{"formula": "Hf2CS MAX phase", "xc": "DFT (r2SCAN)", "spin polarization of the current (negative for minority spin) [%]": 0.00, "ħω_p (minimum over directions) [eV]": 2.80, "maximum plasma frequency over all directions [eV]": 3.72, "product of bulk resistivity and electron mean free path [10⁻¹⁶ Ω m²]": 30.2, "(ρλ)_min (best transport axis) [10⁻¹⁶ Ω m²]": 25.8, "ρλ along the worst axis [10⁻¹⁶ Ω m²]": 45.4}